crystal	space group	case	method	remark	E$_{seg}$ per Sn atom (bulk → relaxed cleavage surface, negative values weaken cohesion) [eV]	relative change in relaxed cleavage energy compared with the pristine crystal [%]	relaxed W$_{sep}$ (total for the two surfaces) [J/m²]
CoSi$_{2}$	Fm$\bar{3}$m, no. 225	cleavage through a sheet of Sn on Si sites in the (111) plane, fluorite lattice, Sn sheet at 2.05 per nm² = 1 per 4 2D primitive cells, neutral cell, interplanar spacing at the cut 1.53 Å, Si termination on both cleaved faces	RPBE on rescaled r²SCAN geometries	not checked against measurements	-1.76	-21.4	2.06